the lithium aluminum fluoride LiAlF4 (space group C222_1, No. 20) was studied in r2SCAN, where its volume equals 11 Å3/atom. ScRh2Pb intermetallic (space group I4/mmm, No. 139) was studied in r2SCAN, where its ΔHf equals -0.7 eV atom⁻¹.